DFT results

Nd3MoO7 (P212121)
functional: r²SCAN+U
net moment of the non-4f electrons: 0.00 μB per formula unit

K3TmOs2O9 (potassium thulium osmium oxide) (P-3m1)
functional: r2SCAN meta-GGA
net moment of the non-4f electrons: 0.00 μB per formula unit

orthorhombic PrFeO3
functional: r²SCAN+U
net moment of the non-4f electrons: 0.00 μB per formula unit

SmCrO3 (Pnma)
functional: r²SCAN+U
net moment of the non-4f electrons: 0.00 μB per formula unit

Ba2TmCu4O8 (Cmmm)
functional: r2SCAN meta-GGA
net moment of the non-4f electrons: 0.00 μB per formula unit

tau-boride Tm2Ni21B6
functional: r2SCAN meta-GGA
net moment of the non-4f electrons: 1.01 μB per formula unit
magnetization excluding 4f moments: 0.040 T
percent spin polarization at the Fermi level excluding 4f moments: -12

Ba4Nd2Cu2O9 (barium neodymium copper oxide) (P-4n2)
functional: r²SCAN+U
net moment of the non-4f electrons: 0.00 μB per formula unit

Er3BeCrS7 (erbium beryllium chromium sulfide) (P6_3)
functional: r2SCAN meta-GGA
net moment of the non-4f electrons: 0.00 μB per formula unit

TmCo4B4 (thulium cobalt boride) (P4_2/nmc)
functional: r2SCAN meta-GGA
net moment of the non-4f electrons: 0.00 μB per formula unit

TbFe2B2 (terbium iron boride) (I4/mmm)
functional: r2SCAN meta-GGA
net moment of the non-4f electrons: 0.00 μB per formula unit

Pr3OsO7 (praseodymium osmium oxide) (Cmcm)
functional: r2SCAN meta-GGA
net moment of the non-4f electrons: 0.00 μB per formula unit

intermetallic DyMnSn2 (Pbam)
functional: r2SCAN meta-GGA
net moment of the non-4f electrons: 3.74 μB per formula unit
magnetization excluding 4f moments: 0.47 T
percent spin polarization at the Fermi level excluding 4f moments: -8

Ho5CoSb2 (holmium cobalt antimonide) (Pnma)
functional: r²SCAN+rVV10
net moment of the non-4f electrons: 0.20 μB per formula unit
magnetization excluding 4f moments: 0.012 T
percent spin polarization at the Fermi level excluding 4f moments: 32

Tb7RuI12 (R-3)
functional: r²SCAN+rVV10
net moment of the non-4f electrons: 1.01 μB per formula unit
magnetization excluding 4f moments: 0.016 T
percent spin polarization at the Fermi level excluding 4f moments: -60